Relaxed structures from a DFT study of Ni on Si's site at the C core of the 90° Shockley partial in SiC (F-43m)

They can include metastable forms and reference structures, such as a clean host or a free molecule. Learned potentials proposed many of the starting structures, and made any amorphous part.

The defect in the perfect supercell (C288NiSi287, charge +1, net moment 1 μB), relaxed in r2SCAN:
576
Lattice="16.0065 -15.0911 0 16.0065 15.0911 0 0 0 12.3218" pbc="T T T"
C 16.007 -13.205 0
Si 17.787 -12.575 0
C 12.45 -10.693 0
C 17.787 -10.689 -0.001
Si 14.228 -10.062 0
Si 19.564 -10.06 0
C 8.893 -8.176 0
C 14.228 -8.176 -0.001
Si 10.671 -7.547 0
Si 16.006 -7.546 -0.001
Si 21.343 -7.543 0.001
C 10.671 -5.66 0
C 16.006 -5.66 -0.001
Si 7.116 -5.031 0
Si 12.449 -5.031 0
Si 17.781 -5.029 -0.001
Si 23.112 -5.008 0.013
C 7.115 -3.144 0
C 12.449 -3.145 0
C 17.782 -3.143 -0.001
C 23.105 -3.134 0.002
C 28.461 -3.15 0.003
Si 3.561 -2.514 0.001
Si 8.893 -2.516 0
Si 14.226 -2.516 -0.001
Si 19.556 -2.512 -0.001
Si 24.874 -2.52 0.018
C 3.558 -0.628 0
C 8.893 -0.629 0
C 14.227 -0.63 0
C 19.561 -0.628 -0.001
C 30.235 -0.631 0.001
Si 0.004 0.001 0.001
Si 5.337 0 0
Si 10.671 -0.003 0
Si 16.005 0 0
Si 21.336 0.005 0
Si 26.677 -0.003 0.002
C 5.337 1.888 0
C 10.672 1.886 0
C 16.006 1.886 0.001
C 21.34 1.888 0
C 26.677 1.881 -0.001
Si 7.115 2.514 0
Si 12.451 2.509 0.002
Si 17.784 2.516 0
Si 23.118 2.516 -0.001
Si 28.456 2.513 0.001
C 7.116 4.404 -0.001
C 12.453 4.397 0.003
C 17.785 4.402 0.001
C 23.121 4.401 0
Si 8.894 5.025 0.001
Si 14.232 5.026 0.003
Si 19.564 5.031 0.001
Si 24.899 5.03 0
C 8.9 6.92 -0.001
C 14.233 6.915 0.004
C 19.565 6.917 0.001
Si 16.013 7.544 0.003
Si 21.344 7.546 0.001
C 10.732 9.401 0.025
C 16.015 9.431 0.004
C 21.343 9.432 0.001
Si 12.485 10.06 0
Si 17.793 10.062 0.002
C 17.788 11.948 0.001
Si 14.238 12.577 0.003
Si 15.118 -12.576 1.54
C 15.118 -10.69 1.54
C 20.454 -10.688 1.54
Si 11.561 -10.062 1.54
Si 16.896 -10.061 1.54
C 11.561 -8.176 1.54
C 16.897 -8.174 1.539
C 22.234 -8.172 1.538
Si 8.004 -7.546 1.54
Si 13.339 -7.546 1.54
Si 18.674 -7.545 1.54
C 8.004 -5.66 1.54
C 13.338 -5.66 1.54
C 18.674 -5.659 1.538
C 24.01 -5.656 1.534
Si 9.782 -5.031 1.54
Si 15.115 -5.031 1.539
Si 20.447 -5.026 1.543
Si 25.779 -5.022 1.535
C 4.448 -3.144 1.541
C 9.782 -3.145 1.54
C 15.116 -3.144 1.54
C 20.447 -3.141 1.54
C 25.787 -3.144 1.538
Si 6.226 -2.515 1.54
Si 11.56 -2.516 1.54
Si 16.892 -2.514 1.54
Si 22.218 -2.506 1.546
Si 27.57 -2.515 1.541
C 0.89 -0.628 1.541
C 6.225 -0.628 1.54
C 11.56 -0.629 1.54
C 16.894 -0.628 1.54
C 22.227 -0.625 1.54
C 27.567 -0.632 1.54
Si 2.67 0.001 1.54
Si 8.004 -0.001 1.54
Si 13.338 -0.002 1.541
Si 18.671 0.002 1.54
Si 24.004 0.001 1.544
Si 29.347 0 1.541
C 2.669 1.887 1.54
C 8.004 1.887 1.54
C 13.339 1.885 1.542
C 18.673 1.887 1.54
C 24.01 1.885 1.538
C 29.345 1.884 1.54
Si 4.447 2.515 1.54
Si 9.782 2.512 1.54
Si 15.118 2.514 1.541
Si 20.451 2.517 1.54
Si 25.788 2.514 1.54
C 9.783 4.402 1.541
C 15.118 4.401 1.543
C 20.453 4.402 1.541
C 25.789 4.399 1.54
Si 6.225 5.03 1.54
Si 11.563 5.021 1.543
Si 16.898 5.03 1.542
Si 22.231 5.031 1.54
C 11.567 6.911 1.547
C 16.898 6.917 1.543
C 22.232 6.916 1.541
Si 8.004 7.545 1.54
Si 13.347 7.542 1.544
Si 18.677 7.546 1.542
C 13.353 9.429 1.55
C 18.677 9.432 1.543
Si 15.131 10.062 1.545
Si 20.456 10.061 1.541
C 15.121 11.947 1.542
Si 16.901 12.578 1.542
C 16.007 -13.205 3.08
Si 17.786 -12.576 3.08
C 12.45 -10.691 3.08
C 17.786 -10.689 3.08
Si 14.229 -10.061 3.08
Si 19.564 -10.061 3.08
C 8.893 -8.176 3.08
C 14.229 -8.175 3.08
C 19.565 -8.173 3.079
Si 10.672 -7.546 3.08
Si 16.006 -7.546 3.08
Si 21.341 -7.545 3.079
C 10.671 -5.66 3.08
C 16.006 -5.66 3.079
C 21.342 -5.658 3.078
Si 7.116 -5.031 3.081
Si 12.449 -5.031 3.08
Si 17.782 -5.029 3.08
Si 23.116 -5.027 3.08
C 7.115 -3.144 3.081
C 12.449 -3.145 3.08
C 17.782 -3.143 3.079
C 23.118 -3.142 3.078
C 28.456 -3.145 3.08
Si 3.56 -2.515 3.081
Si 8.893 -2.516 3.08
Si 14.226 -2.516 3.08
Si 19.556 -2.512 3.08
Si 24.895 -2.512 3.082
C 3.558 -0.628 3.081
C 8.893 -0.629 3.08
C 14.227 -0.629 3.081
C 19.561 -0.627 3.08
C 24.898 -0.629 3.079
C 30.235 -0.63 3.081
Si 0.002 0.001 3.081
Si 5.337 0 3.08
Si 10.671 -0.002 3.08
Si 16.004 0 3.08
Si 21.336 0.005 3.081
Si 26.678 0.001 3.081
C 5.336 1.887 3.08
C 10.671 1.887 3.081
C 16.006 1.887 3.081
C 21.341 1.888 3.08
C 26.678 1.884 3.08
Si 7.114 2.514 3.08
Si 12.45 2.512 3.082
Si 17.784 2.516 3.081
Si 23.119 2.516 3.08
Si 28.457 2.515 3.081
C 7.115 4.403 3.08
C 12.451 4.401 3.084
C 17.785 4.402 3.082
C 23.121 4.401 3.08
Si 8.892 5.029 3.08
Si 14.23 5.028 3.083
Si 19.564 5.032 3.081
Si 24.9 5.03 3.08
C 8.893 6.919 3.079
C 14.23 6.916 3.085
C 19.564 6.917 3.082
Si 10.671 7.542 3.081
Si 16.011 7.545 3.084
Si 21.344 7.546 3.081
C 10.675 9.43 3.078
C 16.011 9.432 3.086
C 21.343 9.432 3.081
Si 12.455 10.062 3.082
Si 17.791 10.062 3.083
C 17.787 11.947 3.082
Si 14.231 12.577 3.081
Si 15.118 -12.576 4.621
C 15.118 -10.69 4.62
C 20.453 -10.689 4.62
Si 11.561 -10.061 4.62
Si 16.896 -10.061 4.62
C 11.561 -8.176 4.62
C 16.896 -8.175 4.62
C 22.232 -8.173 4.62
Si 8.005 -7.546 4.621
Si 13.339 -7.546 4.62
Si 18.673 -7.545 4.619
C 8.004 -5.66 4.621
C 13.338 -5.66 4.62
C 18.673 -5.659 4.619
C 24.009 -5.658 4.618
Si 9.782 -5.031 4.62
Si 15.115 -5.031 4.62
Si 20.448 -5.028 4.617
Si 25.781 -5.025 4.621
C 4.447 -3.144 4.621
C 9.782 -3.144 4.62
C 15.115 -3.145 4.62
C 20.45 -3.142 4.618
C 25.787 -3.143 4.619
Si 6.226 -2.515 4.621
Si 11.56 -2.516 4.62
Si 16.891 -2.514 4.619
Si 22.225 -2.511 4.618
Si 27.568 -2.513 4.621
C 0.89 -0.629 4.621
C 6.225 -0.628 4.621
C 11.56 -0.629 4.621
C 16.894 -0.628 4.62
C 22.229 -0.627 4.619
C 27.567 -0.63 4.62
Si 2.669 0 4.621
Si 8.004 -0.001 4.621
Si 13.338 -0.001 4.621
Si 18.67 0.002 4.62
Si 24.006 0.003 4.619
Si 29.347 0.001 4.621
C 2.668 1.887 4.62
C 8.004 1.887 4.621
C 13.339 1.887 4.622
C 18.673 1.888 4.62
C 24.009 1.886 4.62
C 29.346 1.885 4.621
Si 4.447 2.515 4.62
Si 9.781 2.514 4.621
Si 15.117 2.514 4.622
Si 20.451 2.518 4.62
Si 25.788 2.516 4.62
C 9.782 4.403 4.621
C 15.118 4.402 4.623
C 20.453 4.403 4.621
C 25.789 4.4 4.62
Si 6.224 5.03 4.62
Si 11.56 5.029 4.623
Si 16.897 5.03 4.622
Si 22.232 5.031 4.62
C 11.56 6.919 4.625
C 16.897 6.917 4.623
C 22.232 6.916 4.621
Si 8.002 7.545 4.619
Si 13.34 7.545 4.624
Si 18.677 7.546 4.622
C 13.338 9.432 4.625
C 18.676 9.432 4.623
Si 15.12 10.062 4.624
Si 20.456 10.061 4.622
C 15.117 11.947 4.622
Si 16.898 12.577 4.621
C 16.007 -13.205 6.161
Si 17.786 -12.576 6.161
C 12.45 -10.691 6.161
C 17.786 -10.689 6.16
Si 14.228 -10.061 6.161
Si 19.563 -10.061 6.16
C 8.893 -8.176 6.161
C 14.228 -8.175 6.16
C 19.564 -8.174 6.16
Si 10.672 -7.546 6.161
Si 16.006 -7.546 6.16
Si 21.34 -7.545 6.159
C 10.671 -5.66 6.161
C 16.005 -5.66 6.16
C 21.339 -5.658 6.157
Si 7.116 -5.031 6.161
Si 12.449 -5.031 6.16
Si 17.78 -5.029 6.158
Si 23.112 -5.027 6.153
C 7.115 -3.144 6.161
C 12.449 -3.145 6.16
C 17.781 -3.143 6.159
C 23.117 -3.141 6.157
C 28.455 -3.144 6.163
Si 3.559 -2.515 6.161
Si 8.893 -2.516 6.161
Si 14.226 -2.516 6.16
Si 19.556 -2.512 6.156
Si 24.893 -2.51 6.154
C 3.557 -0.628 6.161
C 8.893 -0.629 6.161
C 14.227 -0.629 6.161
C 19.56 -0.627 6.159
C 24.897 -0.628 6.158
C 30.235 -0.63 6.161
Si 0.002 0.001 6.161
Si 5.336 0 6.161
Si 10.671 -0.002 6.161
Si 16.005 0 6.16
Si 21.336 0.005 6.157
Si 26.677 0.001 6.16
C 5.336 1.887 6.161
C 10.671 1.887 6.161
C 16.006 1.886 6.161
C 21.34 1.889 6.159
C 26.678 1.885 6.161
Si 7.114 2.514 6.16
Si 12.449 2.513 6.162
Si 17.784 2.516 6.161
Si 23.119 2.517 6.159
Si 28.457 2.515 6.16
C 7.114 4.403 6.161
C 12.45 4.404 6.163
C 17.786 4.402 6.162
C 23.121 4.402 6.161
Si 8.892 5.029 6.161
Si 14.23 5.029 6.163
Si 19.564 5.031 6.161
Si 24.9 5.03 6.161
C 8.892 6.919 6.162
C 14.228 6.917 6.164
C 19.565 6.917 6.162
Si 10.668 7.544 6.165
Si 16.01 7.545 6.163
Si 21.344 7.546 6.161
C 10.671 9.432 6.17
C 16.006 9.432 6.163
C 21.344 9.432 6.161
Si 12.451 10.064 6.166
Si 17.789 10.062 6.163
C 17.786 11.947 6.161
Si 14.231 12.577 6.162
Si 15.118 -12.576 7.701
C 15.118 -10.691 7.701
C 20.454 -10.688 7.701
Si 11.561 -10.062 7.701
Si 16.896 -10.061 7.7
C 11.561 -8.176 7.701
C 16.896 -8.175 7.701
C 22.232 -8.172 7.7
Si 8.005 -7.546 7.701
Si 13.339 -7.546 7.701
Si 18.672 -7.545 7.699
C 8.004 -5.66 7.701
C 13.338 -5.66 7.701
C 18.67 -5.659 7.698
C 24.002 -5.656 7.698
Si 9.782 -5.031 7.701
Si 15.115 -5.031 7.7
Si 20.442 -5.026 7.691
Si 25.764 -5.014 7.708
C 4.447 -3.144 7.701
C 9.782 -3.144 7.701
C 15.116 -3.145 7.7
C 20.445 -3.141 7.696
C 25.783 -3.139 7.699
Si 6.226 -2.515 7.701
Si 11.56 -2.516 7.701
Si 16.892 -2.515 7.699
Si 22.215 -2.505 7.689
Si 27.567 -2.514 7.7
C 0.89 -0.629 7.701
C 6.225 -0.628 7.701
C 11.56 -0.629 7.701
C 16.894 -0.629 7.7
C 22.226 -0.624 7.697
C 27.566 -0.632 7.702
Si 2.67 0.001 7.701
Si 8.004 -0.001 7.701
Si 13.338 -0.002 7.701
Si 18.671 0.002 7.699
Si 24.002 0.005 7.693
Si 29.347 0.001 7.701
C 2.668 1.887 7.701
C 8.004 1.887 7.701
C 13.339 1.885 7.701
C 18.673 1.887 7.701
C 24.009 1.887 7.7
C 29.345 1.884 7.701
Si 4.447 2.515 7.701
Si 9.782 2.512 7.701
Si 15.118 2.514 7.701
Si 20.451 2.518 7.7
Si 25.788 2.515 7.7
C 9.782 4.402 7.701
C 15.119 4.401 7.702
C 20.453 4.402 7.701
C 25.789 4.399 7.701
Si 6.224 5.03 7.7
Si 11.56 5.022 7.705
Si 16.898 5.03 7.702
Si 22.232 5.031 7.701
C 11.562 6.92 7.704
C 16.898 6.916 7.702
C 22.232 6.916 7.702
Si 8.001 7.546 7.698
Si 13.344 7.543 7.706
Si 18.678 7.546 7.702
C 13.339 9.43 7.704
C 18.677 9.432 7.702
Si 15.127 10.063 7.705
Si 20.456 10.061 7.701
C 15.119 11.947 7.702
Si 16.901 12.577 7.702
C 16.007 -13.205 9.241
Si 17.786 -12.575 9.241
C 12.449 -10.693 9.242
C 17.786 -10.689 9.241
Si 14.228 -10.062 9.241
Si 19.564 -10.06 9.24
C 8.893 -8.176 9.242
C 14.228 -8.176 9.241
C 19.565 -8.172 9.241
Si 10.671 -7.546 9.241
Si 16.006 -7.546 9.241
Si 21.34 -7.541 9.236
C 10.671 -5.66 9.241
C 16.005 -5.66 9.241
C 21.33 -5.655 9.234
Si 7.116 -5.031 9.242
Si 12.449 -5.032 9.241
Si 17.781 -5.029 9.239
Si 23.1 -5.008 9.216
C 7.115 -3.144 9.241
C 12.449 -3.145 9.241
C 17.782 -3.144 9.24
C 23.101 -3.132 9.231
C 28.46 -3.147 9.241
Si 3.561 -2.514 9.242
Si 8.893 -2.516 9.241
Si 14.226 -2.516 9.241
Si 19.556 -2.512 9.238
Si 24.87 -2.513 9.217
C 3.558 -0.628 9.241
C 8.893 -0.629 9.241
C 14.227 -0.63 9.241
C 19.561 -0.627 9.24
C 24.893 -0.625 9.238
C 30.235 -0.63 9.242
Si 0.003 0.001 9.242
Si 5.337 0 9.241
Si 10.671 -0.003 9.241
Si 16.005 0 9.241
Si 21.336 0.005 9.239
Si 26.675 -0.003 9.238
C 5.336 1.888 9.241
C 10.671 1.886 9.241
C 16.006 1.886 9.242
C 21.34 1.888 9.241
C 26.677 1.882 9.242
Si 7.114 2.513 9.241
Si 12.451 2.509 9.241
Si 17.784 2.516 9.241
Si 23.118 2.517 9.24
Si 28.456 2.513 9.241
C 7.115 4.403 9.241
C 12.452 4.398 9.242
C 17.785 4.402 9.242
C 23.121 4.401 9.241
Si 8.893 5.022 9.241
Si 14.232 5.026 9.242
Si 19.564 5.031 9.242
Si 24.899 5.03 9.241
C 8.896 6.916 9.24
C 14.232 6.915 9.243
C 19.565 6.917 9.242
Si 16.013 7.544 9.242
Si 21.344 7.546 9.242
C 10.701 9.415 9.229
C 16.013 9.431 9.242
C 21.344 9.432 9.242
Si 17.793 10.062 9.242
C 17.787 11.948 9.242
Si 14.238 12.579 9.242
Si 10.673 7.519 9.262
Si 12.478 10.068 9.263
Si 15.118 -12.578 10.782
C 15.117 -10.692 10.781
C 20.457 -10.684 10.781
Si 11.561 -10.062 10.781
Si 16.896 -10.061 10.781
C 11.56 -8.176 10.781
C 16.896 -8.175 10.781
C 22.237 -8.161 10.78
Si 8.004 -7.546 10.782
Si 13.339 -7.547 10.781
Si 18.673 -7.545 10.78
C 8.004 -5.66 10.782
C 13.338 -5.661 10.781
C 18.672 -5.658 10.78
C 23.955 -5.636 10.76
Si 9.782 -5.031 10.781
Si 15.115 -5.031 10.781
Si 20.445 -5.026 10.777
Ni 25.784 -5.039 10.806
C 4.448 -3.144 10.782
C 9.782 -3.145 10.781
C 15.116 -3.145 10.781
C 20.447 -3.141 10.78
C 25.756 -3.11 10.767
Si 6.227 -2.515 10.782
Si 11.56 -2.517 10.781
Si 16.892 -2.515 10.781
Si 22.217 -2.506 10.778
Si 27.582 -2.537 10.783
C 0.891 -0.628 10.782
C 6.225 -0.628 10.782
C 11.56 -0.63 10.781
C 16.894 -0.629 10.781
C 22.227 -0.626 10.78
C 27.558 -0.641 10.781
Si 2.671 0.001 10.782
Si 8.004 -0.002 10.781
Si 13.338 -0.003 10.781
Si 18.671 0.002 10.781
Si 24.003 0.002 10.779
Si 29.349 -0.006 10.782
C 2.67 1.889 10.781
C 8.004 1.887 10.781
C 13.339 1.885 10.782
C 18.673 1.887 10.781
C 24.009 1.885 10.781
C 29.342 1.88 10.782
Si 4.449 2.516 10.781
Si 9.783 2.511 10.782
Si 15.118 2.513 10.782
Si 20.451 2.517 10.781
Si 25.788 2.514 10.781
C 9.784 4.401 10.782
C 15.119 4.401 10.783
C 20.453 4.402 10.782
C 25.788 4.399 10.781
Si 6.23 5.03 10.781
Si 11.567 5.015 10.784
Si 16.898 5.03 10.783
Si 22.231 5.031 10.782
C 11.573 6.903 10.785
C 16.898 6.917 10.783
C 22.232 6.916 10.782
Si 8.024 7.542 10.78
Si 13.352 7.538 10.784
Si 18.678 7.546 10.783
C 13.359 9.426 10.787
C 18.678 9.432 10.783
Si 15.137 10.06 10.785
Si 20.457 10.061 10.782
C 15.121 11.946 10.783
Si 16.902 12.578 10.782
C 19.566 -8.172 12.32
C 21.338 -5.657 12.318
C 24.897 -0.63 12.318
Si 10.683 7.52 12.318
